Simulation summary

- MgNiCo5O12 (space group P1): r2SCAN+U+rVV10 shifted to the HSE06 gap n(589 nm, E ⊥ ab) 2.52, refractive index n for 589 nm light polarised nearly perpendicular to (010) 3.22, n (λ = 589 nm, E at 4° to a) 3.25
- CoCa6N5 (space group P63/mcm): r2SCAN shifted to the HSE06 gap index of refraction at 589 nm for light polarized perpendicular to the c-axis 2.62, refractive index along the c axis at 589 nm 2.27